First-principles data

tetragonal lead titanate, Sb_Pb defect, Δμi = 0 for all elements, relative to the elemental phases | HSE06 hybrid DFT (remark: not checked against measurements) | formation energy with the Fermi level at midgap 0.02 eV